* gallium zinc oxide (amorphous, 1 Ga per 1 Zn), Ga atom (with a share of the trapped electrons; neighbours O at 1.82, 1.88 and 1.91 Å; nearest metal Zn at 2.57 Å; 1.77 Å from the defect) at an O vacancy (charge 0; the missing O was bonded to 2 Ga and 2 Zn; nearest metals Zn at 1.7 Å, Ga at 1.8 Å, Ga at 1.8 Å, Zn at 2.6 Å and Zn at 3.1 Å): HSE06 on r2SCAN geometries (remark: such values missed their lab check; a learned potential made the glass) ⁷¹Ga quadrupole coupling C_Q (eQV_zz/h) -12.3 MHz, asymmetry η_Q of the quadrupole coupling tensor 0.46
* ScAl7N8 (space group Cm), La on Sc's site, an ordered alloy: DFT-HSE06 (remark: less sure for a partly filled d or f shell; the host's gap may be too narrow) donor level (+1/0) above E_v 0.96 eV, donor level (+1/0) below E_c 4.42 eV
* orthorhombic Hf0.5Zr0.5O2 MIM structure (W(001) electrodes, O excess of 6.0 atoms/nm²), W atom (bonded to 1 O at 2.02 Å and 9 W at 2.57 to 3.42 Å; in the electrode's outer plane that the polarization points towards) in a stack: r2SCAN ΔSCF (remark: atoms' shifts narrowly missed their lab check; one small model of the interface; the stack has a lower, rebuilt form) W 4f7/2 BE (vs. E_F, calibrated to one measured line) 30.99 eV, ΔE_B(W 4f) relative to the mean line inside the electrode 0.00 eV
* C (space group Fd-3m), O on C's site: DFT-HSE06 d_min(O–C), q = -1 1.38 Å, Δr(O) from the lattice site, q = -1 0.42 Å, d_min(O–C), q = -2 1.35 Å, Δr(O) from the lattice site, q = -2 0.46 Å
* hydrogenated amorphous silicon carbonitride (SiCN:H) with 21% H (modelled as Si46N32C26H28), one H2 molecule, at one cell's lowest site, centred 2.34 Å from the nearest atom of the undisturbed glass, closest contact H to H 2.17 Å: r2SCAN+rVV10 (remark: not checked against measurements; the glass is a bond-switching model; for the intact gas, which may also react with the glass) binding energy of the dissolved species in the host (free gas as zero, negative if bound) -0.09 eV, zero-point energy correction to the solution energy 0.08 eV
* thermal TiSi2 ALD on Si-terminated C49-TiSi2(021) (a < c < b) using TiBr4/SiH4 cycles, doses: 10 Pa for 2 s then 100 Pa for 10 s, with 5 s purges: a mean-field microkinetic model on optB88-vdW//rev-vdW-DF2 (worse than guessing on published processes) (remark: this model missed its lab check; some by-products' volatility is assumed; no growth of TiSi2; that may be false, as this functional puts deposition too far uphill) net GPC (Si, 200 °C) 0.048 atoms/nm², net GPC (Ti, 200 °C) 0.024 atoms/nm²
* amorphous Si3N4 with 4.3 NH2 and 4.3 NH per nm², O atom (in C6O6W; bonded to C; 3.0 Å above the adsorbate-free surface's top heavy atom; one of 4 alike) of reacted W(CO)6 (inserted into a surface Si-N bond), coverage 0.86 per nm²: r2SCAN+rVV10 (remark: one small patch, and a learned potential made the glass; the surface is metastable, as it has a lower form; other products may be lower) d(O–C) 1.15 Å
* amorphous phase of In-Ga-Zn-O with 3:1:1 cation stoichiometry, In atom (neighbours O at 2.04, 2.11, 2.15, 2.17, 2.24 and 2.25 Å; nearest metal Zn at 2.91 Å; 3.69 Å from the defect) at interstitial H (charge 0; as H on metal; nearest metals Zn at 1.7 Å, In at 1.9 Å, In at 3.4 Å, In at 3.5 Å and Zn at 3.6 Å): LAK on r2SCAN geometries (remark: a learned potential made the glass; the structure isn't a minimum in HSE06; this form is never the stable one in HSE06) s-orbital spin population in the atom's PAW sphere -0.002 electrons, α minus β p-electron population in the atom's PAW sphere -0.003 electrons, net spin of d character in the atom's projector augmented-wave sphere 0.001 electrons
* H-covered (0001) face of 4H-SiC, reaction CH3(g) + H* → CH4(g) (abstraction by a radical) at a surface Si atom, slab model with a 0.98 nm² lateral cell: r2SCAN+rVV10 (remark: this method missed its lab check on barriers) surface reaction barrier from the adsorbed reactant, E_act 0.14 eV, ΔE‡ measured from the infinitely separated reactants 0.06 eV, ΔE‡_rev (adsorbed products) 0.91 eV, overall barrier height, largest energy difference between any state and a later, higher one, counting desorption 0.14 eV
* a-TiO2 with a surface OH coverage of 4.1 per nm², reaction C2H3O2* + H2O → AcOH + OH* at a full inhibitor layer of acetic acid (bound by AcOH + OH* → C2H3O2* + H2O; 4.1 per nm²), 1.46 nm² of surface per supercell: ωB97M-V//r2SCAN+rVV10 (remark: r2SCAN+rVV10 missed its lab check on layers' densities and losses; includes a rearrangement of the surface; one patch of a glass that a learned potential made) E_TS − E_IS, with the adsorbed state as initial state (IS) 0.02 eV
* O-covered Ir(111) (0.25 ML, fcc sites, 2×2), surface Ir atom (bonded to H and 9 Ir; 1.2 Å below the adsorbate-free surface's top heavy atom) beside reacted CH2 (split into CH (on Ir and O) and H (on Ir)), surface concentration Γ = 0.98 nm⁻²: r2SCAN on r2SCAN+rVV10 geometries (remark: other products may be lower) ground-state QTAIM charge of Ir 0.00 e, Bader charge of Ir with the core hole (hole charge included) -0.19 e
* H-saturated Ge(100)-2×1 (two H per dimer, one on each Ge), band of the rock of CH3 bonded to C (mixed with the rock of CH3 bonded to N; the highest in wavenumber of 4 such; 3 modes per cell) at the reacting site after the step Ge-H* + Hf(NEtMe)4 → Ge-Hf(NEtMe)3* + HNEtMe, computational cell 1.3 nm² in area: r2SCAN+rVV10 (remark: the product may have lower forms) ν̃_harm of the band's lowest-wavenumber component 1073 cm-1, max. harmonic freq. in the band 1089 cm-1
* Si0.5Ge0.5(100)-(2×1), with one H on each dimer atom versus amorphous SiO2 with 4.1 OH per nm², initial uptake of GeH4 with no inhibitor, precursor partial pressure 10 Pa: transition-state theory on rev-vdW-DF2//r2SCAN+rVV10 (no better than guessing on published processes) (remark: this method missed its lab check on sticking probabilities; first steps on ideal surfaces, not a film's selectivity; one patch of a glass that a learned potential made; the reference surface relaxed to a lower form; the slab has a lower form; this approach missed its lab check on selectivity) log10 of the uptake rate on H-terminated SiGe over that on SiO2 (400 °C) -1.2, log10 of the uptake rate on H-terminated SiGe over that on SiO2 (500 °C) -0.9, log10 of the uptake rate on H-terminated SiGe over that on SiO2 (600 °C) -0.6
* zinc-blende GaP (space group F-43m), V on Ga's site, neutral, 2 unpaired electrons: HSE06 (partly with r2SCAN force constants) + T-matrix and Boltzmann transport (remark: the same calculation in r2SCAN missed its lab check; leaves out scattering by the defect's spin or reorientation; from a small supercell, whose images affect the defect strongly) n_defect for a 10% reduction in κ_L at room temperature 1.4e+19 cm⁻³, n_defect for a 50% reduction in κ_L at room temperature 1.9e+20 cm⁻³
* gas-phase dissociative electron attachment e⁻ + SiMe(OMe)3 → SiMe(OMe)2⁻ + OCH3: B2GP-PLYP-D3(BJ)//ωB97X-D3(BJ) (remark: not checked against measurements) thermochemical reaction threshold ΔE(0 K) 4.21 eV
* gaseous GeFBr, name: bromofluorogermylene: binary-encounter-Bethe (BEB) theory on Hartree-Fock orbitals with an ωB97M-V threshold (remark: not checked against measurements) total electron ionization cross section at 100 eV 7.54 Å², total electron ionization cross section at 200 eV 5.89 Å², total electron ionization cross section at 500 eV 3.44 Å², total electron ionization cross section at 1000 eV 2.08 Å²
* isolated Ni⁰–As⁰ atom pair, lowest-lying state found, classical elastic scattering, repulsive part of the interaction, vs. relative kinetic energy: scalar-relativistic ωB97M-V (remark: not checked against measurements) elastic momentum-transfer cross section Q_m at 100 eV 3.56 Å², elastic momentum-transfer cross section Q_m at 300 eV 2.30 Å², elastic momentum-transfer cross section Q_m at 1000 eV 1.25 Å², elastic momentum-transfer cross section Q_m at 3000 eV 0.631 Å²
* indium zinc oxide (amorphous, 1 In per 1 Zn), Zn atom (bonded to 4 O; 3.92 Å from the defect) at an O vacancy holding one H (charge +1; as H on metal; the missing O was bonded to 2 In and 1 Zn; nearest metals In at 2.0 Å, Zn at 2.1 Å, In at 2.2 Å, In at 3.1 Å and Zn at 3.7 Å): HSE06 on r2SCAN geometries (remark: such values missed their lab check; a learned potential made the glass) QCC C_Q for Zn-67 28.4 MHz
* AB-type thermal ALD cycle (A = RuH2(PF3)4, B = SiH3N(CH3)2) for RuSi on the Ru/Si termination of CsCl-type RuSi(110), doses: 10 Pa for 2 s then 100 Pa for 10 s, with 5 s purges: a mean-field microkinetic model on rev-vdW-DF2 (worse than guessing on published processes) (remark: this model missed its lab check; growth from the precursor alone may be false; saturation is unsure, as dense layers rebuild the surface; no growth of RuSi, with solid C favoured; that may be false, as this functional puts deposition too far uphill; not yet steady) net GPC (Ru, 100 °C) 0.00 atoms/nm², net GPC (Si, 100 °C) 0.0070 atoms/nm², net GPC (Ru, 200 °C) 0.0097 atoms/nm², net GPC (Si, 200 °C) 0.015 atoms/nm²
* a-HfO2 with a surface OH coverage of 6.7 per nm², reaction C4H12NOSi* + H2 → C4H13NOSi + H* at a full inhibitor layer of bis(dimethylamino)dimethylsilane (bound by SiMe2(NMe2)2 + H* → SiC4H12N* + C2H7N; 1.7 per nm²), 1.19 nm² of surface per supercell: optB88-vdW//r2SCAN+rVV10 (remark: r2SCAN+rVV10 missed its lab check on layers' densities and losses; one patch of a glass that a learned potential made) E_TS − E_IS, with the adsorbed state as initial state (IS) 1.47 eV, transition-state level, with the zero of energy at the separated reactants 1.38 eV, reaction energy before product desorption, relative to the separated reactants 0.93 eV, overall energy change of reaction from isolated reactants to isolated products 2.64 eV, desorption energy of the gaseous by-product 1.72 eV
* polar o-HfO2 co-doped on the cation sublattice with Gd (3.12%) and Ta (3.12%), stress-free boundary conditions, one quasirandom Hf30GdTaO64 simulation cell, whole-cell polarization switching that swaps polar and spacer layers: DFT-PBEsol (remark: not checked against measurements) total energy change on polarization reversal with the dopant configuration frozen 0.2 meV per formula unit, half the switched polarization along c 54.0 μC/cm2
* gas-phase ion-pair formation e⁻ + RuCpEt → RuEt⁺ (rearranged) + Cp⁻ + e⁻: ωB97M-V//ωB97X-D3(BJ) (remark: not checked against measurements) thermochemical reaction threshold ΔE(0 K) 8.97 eV
* tetragonal (P42/nmc) HfO2 with La on 6.25% of the cation sites, compensating vacancies on 1.56% of the O sites and uncompensated vacancies on 3.12% of the O sites, stress-free, one quasi-random Hf30La2O61 cell: DFT (LDA) (remark: the same calculation in r2SCAN+rVV10 missed its lab check; the tetragonal cell is distorted, and is tetragonal only on average) mean static relative permittivity at constant strain 30.7, smallest principal static relative permittivity, strain-clamped 25.0, intermediate principal value of the clamped static dielectric tensor 29.3, largest principal static dielectric constant at fixed strain 37.8
* amorphous phase of In-Ga-Zn-O with 1:1:4 cation stoichiometry, O atom (bonded to 1 Ga and 2 Zn; 3.15 Å from the defect) at an O vacancy holding one H (charge -1; as H on metal; the missing O was bonded to 1 In and 3 Zn; nearest metals Ga at 1.5 Å, In at 1.8 Å, Zn at 2.5 Å, Zn at 2.6 Å and Zn at 3.3 Å): DFT-r2SCAN (remark: such values missed their lab check; a learned potential made the glass; metals trap two of the electrons, and in HSE06 such forms are almost never as stable as charge +1) oxygen-17 quadrupolar coupling C_Q 4.90 MHz, asymmetry η_Q of the quadrupole coupling tensor 0.73
* dissociation of adsorbed cyclo[CCHCHCHCHCH] into cyclo[CCCHCHCHCH]* and H* on Ru(0001): rev-vdW-DF2 (remark: this method missed its lab check) activation barrier relative to the adsorbed reactant 1.08 eV
* an extra H atom in amorphous Ru50Ta50, in one cell, at the most stable site, with nearby atoms Ta 1.95, Ta 1.98, Ta 1.99, Ta 2.03 Å away, without zero-point energy: DFT-r2SCAN (remark: this method missed its lab check on diffusion barriers; a learned potential made the glass) ΔE_sol per atom from H2(g) at the lowest-energy site -0.23 eV
* the aqueous cleavage of the Ge-Si bond of Ge(OSiH3)(SiH3)2-SiH3 (a cluster model of SiGe under its native oxide) by F⁻, 3 further explicit waters, etchant at 1 mol/L, associative path: ωB97M-V/C-PCM//B3LYP-D4 (remark: this method missed its lab check; in ωB97M-V/SMD it lies below a neighboring minimum, so is no barrier from that side) Gibbs energy of the second transition state relative to the separated reactants (Ge-O forms and Ge-Si breaks, 25 °C) 128.9 kJ/mol
* Cu (111), bare, tricarbonyl(2,3-dimethylbutadiene)ruthenium adsorbed on a full inhibitor layer of butylphosphonic acid (bound by BuPO3H2 → PC4H10O3* + ½ H2; 5.4 per nm²), in-plane cell area 1.48 nm², pressure of the gas 10 Pa: transition-state theory on r2SCAN+rVV10 (remark: not checked against measurements; with estimated vibrations) log10 θ_mol,eq (fractional, non-reactive) at 250 °C -11.3
* rutile GeO2 (space group P42/mnm), Ni on Ge's site, in its lowest form at each charge: DFT-HSE06 (remark: not checked against measurements) defect relaxation volume in charge state -2 at E_F = E_VBM 6.6 Å3, Ω_rel for q = -2 with E_F at the conduction-band minimum -10.3 Å3
* Si0.5Ge0.5(100)-(2×1), with one H on each dimer atom, then modified (H replaced by F: 1.6 per nm²), recoil ejection of SiF from the surface, kick along the outward normal to the group SiF as a whole, which has 3 Si-Ge bonds to the surface and whose Si lies 1.53 Å below the highest atom, 1.22 nm² cell at 0 K, one trajectory after a recoil of 7.469 eV: r2SCAN molecular dynamics Δz of SiF at 10.3 fs 0.55 Å, Δz of SiF at 20.8 fs 1.05 Å, Δz of SiF at 32.8 fs 1.51 Å, Δz of SiF at 49.3 fs 2.04 Å, Δz of SiF at 65.8 fs 2.51 Å, Δz of SiF at 86.8 fs 3.03 Å
* low-density non-crystalline InGaZnO4 (mass density 5.24 g/cm³), O atom (neighbours Ga at 1.81 Å (which has 4 O), Zn at 1.86 Å (4 O), In at 2.07 Å (6 O)), undefected host, quenched structure no. 1, broadening width 1 eV, energies corrected to reproduce the experimental peak in ZnO: r2SCAN with a full core hole (remark: such values missed their lab check; a learned potential made the glass) X-ray absorption onset E_onset at the O K edge (0.25 Mb criterion) 532.36 eV, spectral centroid E_c of the oxygen K-edge absorption in the range 528 to 548 eV 538.61 eV, O K-edge NEXAFS peak position (1st of 2) 534.4 eV, O K-edge absorption peak energy (2nd of 2 peaks) 539.6 eV
* bare Al(110) following sulfur adsorption, 2.2 × 10¹⁴ cm⁻² S added, removal of one surface atom as Al(g), periodic surface cell, 0.90 nm² in area: rev-vdW-DF2//r2SCAN+rVV10 (remark: not checked against measurements; an upper bound) ΔE_removal at the most favorable site found, with any ligands drawn from the surface 3.32 eV